With rSCAN, we obtain for Al substituting for Si in beta-cristobalite SiO2 (space group I-42d) (under +1% of biaxial strain in the (001) plane, 1 in 8) a net spin moment of the cell of 1 μB and a largest spin moment on one atom of 0.107 μB.

With hybrid DFT (HSE06), we obtain for Se-site I in antifluorite Li<sub>2</sub>Se (1/16 substitution) (remark: doubtful) a net spin moment of the cell of 0.000 μB and a largest spin moment on one atom of 0.000 μB.

With hybrid DFT (HSE06), we obtain for a neutral As vacancy in Al6As2PSb3 (space group P31m) (36-atom cell) (remark: doubtful) a net spin moment of the cell of 1 μB.

With DFT (r2SCAN), we obtain for La-site Zr in rhombohedral LaAlO<sub>3</sub> (space group No. 167) (1/8 substitution) a net spin moment of the cell of 1 μB and a largest spin moment on one atom of 0.369 μB.

Calculations on a neutral F vacancy (site 6 of 8) in Ba3CdF8 (space group Pm) (24-atom cell) with DFT (PBE) (remark: doubtful) yield a net spin moment of the cell of 0.259 μB and a largest spin moment on one atom of 0.106 μB.

With r2SCANh, we obtain for a neutral Sn vacancy defect in Pb<sub>2</sub>SnI<sub>6</sub> (space group No. 164) (simulation box of 36 atoms) (remark: doubtful) a net spin moment of the cell of 2 μB.

Calculations on Zn-site Ga in CdZnSSe (space group No. 156) (1/9 substitution) with DFT (PBE) (remark: doubtful) yield a net spin moment of the cell of 0.500 μB and a largest spin moment on one atom of 0.102 μB.

With RPBE, we obtain for O-site N (site 1 of 2) in H-LaBO<sub>3</sub> (1/18 substitution) a net spin moment of the cell of 1 μB and a largest spin moment on one atom of 0.763 μB.

With PBE+D3(BJ), we obtain for S substituting for Cl in LiCl (space group R-3m) (under +1% of biaxial strain in the (111) plane, 12.5% S) a net spin moment of the cell of 1 μB and a largest spin moment on one atom of 0.460 μB.

Calculations on Mo-site Nb in scheelite-type PbMoO<sub>4</sub> (1/4 substitution) with SCAN (remark: doubtful: the moment doesn't fit the electron count, so bands are partly filled on this k-mesh) yield a net spin moment of the cell of 0.691 μB and a largest spin moment on one atom of 0.069 μB.

Calculations on Mo-site Fe in 2H-MoTe<sub>2</sub> (+2% (0001) epitaxial strain, dopant fraction 1/8) with DFT (LDA) (remark: doubtful: the moment doesn't fit the electron count, so bands are partly filled on this k-mesh) yield a net spin moment of the cell of 1.581 μB and a largest spin moment on one atom of 1.515 μB.

Calculations on a neutral Cd vacancy in CsYCdSe3 (space group Cmcm) (36-atom cell) with PW91 (remark: doubtful: the moment doesn't fit the electron count, so bands are partly filled on this k-mesh) yield a net spin moment of the cell of 1.663 μB and a largest spin moment on one atom of 0.177 μB.

Calculations on a neutral Si interstitial in Si<sub>4</sub>Ge<sub>3</sub>Sn (space group No. 6) ((100) biaxial strain ε = +0.75% (indexed on the ordered crystal's axes), 32 atoms per cell) with DFT (PBE) yield a net spin moment of the cell of 0.032 μB and a largest spin moment on one atom of 0.004 μB.

With DFT (PBE), we obtain for a neutral Ti vacancy defect in KLaTi<sub>2</sub>O<sub>6</sub> (space group No. 123) (simulation box of 40 atoms) (remark: doubtful: the moment doesn't fit the electron count, so bands are partly filled on this k-mesh) a net spin moment of the cell of 2.875 μB and a largest spin moment on one atom of 0.544 μB.

With DFT (LDA), we obtain for Mn substituting for Zn (next to 1 S and 3 Te) in Cd3Zn2S4Te (space group Cm) (1 in 6) (remark: doubtful: the moment doesn't fit the electron count, so bands are partly filled on this k-mesh) a net spin moment of the cell of 4.875 μB and a largest spin moment on one atom of 3.802 μB.

With r2SCAN+rVV10, we obtain for Si-site In in MgZnSiO<sub>4</sub> (space group No. 74) (1/8 substitution) a net spin moment of the cell of 1 μB and a largest spin moment on one atom of 0.056 μB.

With DFT (LDA), we obtain for a neutral O vacancy (next to 1 Ti) in BaSrTiSnO6 (space group Pmm2) (30-atom cell) a net spin moment of the cell of 1.996 μB and a largest spin moment on one atom of 0.316 μB.

With DFT (LDA), we obtain for Al-site Ge in wurtzite AlN (1/18 substitution) (remark: doubtful: the moment doesn't fit the electron count, so bands are partly filled on this k-mesh) a net spin moment of the cell of 0.853 μB and a largest spin moment on one atom of 0.172 μB.

Calculations on a neutral Cu interstitial in BiMn2SbO6 (space group R3) (30-atom cell) with DFT (PBEsol) yield a net spin moment of the cell of 25 μB and a largest spin moment on one atom of 3.972 μB.

Calculations on a neutral Ti interstitial in TiSiO<sub>4</sub> (space group No. 216) (simulation box of 24 atoms) with DFT (r2SCAN) yield a net spin moment of the cell of 2 μB and a largest spin moment on one atom of 1.698 μB.

With hybrid DFT (HSE06), we obtain for In-site Zn in Sc<sub>2</sub>InN<sub>3</sub> (space group No. 164) (in-plane biaxial strain of +3%, (0001) orientation (pseudocubic {111}), 1-in-4 substitution) (remark: doubtful) a net spin moment of the cell of 0.250 μB and a largest spin moment on one atom of 0.039 μB.

With revTPSS, we obtain for Ga substituting for Pt in Na2PtO3 (space group Fddd) (1 in 4) (remark: doubtful) a net spin moment of the cell of 0.969 μB.

With hybrid DFT (HSE06), we obtain for a neutral Cu interstitial defect in Sc<sub>2</sub>InGaO<sub>6</sub> (space group No. 164) (simulation box of 30 atoms) (remark: doubtful) a net spin moment of the cell of 0.500 μB and a largest spin moment on one atom of 0.172 μB.

With PBE+D4, we obtain for a neutral Ga-on-Te antisite defect (site 1 of 3) in Ga<sub>4</sub>Te<sub>3</sub>Se (space group No. 156) (biaxially strained by +2.25% in the (0001) plane, cell of 32 atoms) (remark: doubtful: the moment doesn't fit the electron count, so bands are partly filled on this k-mesh) a net spin moment of the cell of 0.772 μB and a largest spin moment on one atom of 0.279 μB.